When P4/nmm LaOF(001) on Fm-3m Pd(100) is calculated with r2SCAN+rVV10 (remark: an idealized interface; this method failed its lab check), the inverse interfacial capacitance density in the optical limit is -1.0 m²/F and the interface contribution to EOT (frozen ions) is -0.3 angstrom.
We ran r2SCAN+rVV10 on Pd4S(001) deposited on t-ZrO2(001) and found that its d_min (film–substrate) is 2.13 angstrom and its interface dipole is -0.21 eV.
When Ba3In2O6(001) deposited on Li3TaO4(001) is calculated with r2SCAN+rVV10, the work of separation (WoS) is 1.57 J/m^2, the d_min (film–substrate) is 1.89 angstrom and the interface dipole is -1.60 eV.
We ran r2SCAN+rVV10 on F-43m BAs(111)B on F-43m BeS(111)A, fit 4 and found that its interfacial separation energy per unit area is 2.83 J/m^2 and its closest approach of atoms across the junction is 2.10 angstrom.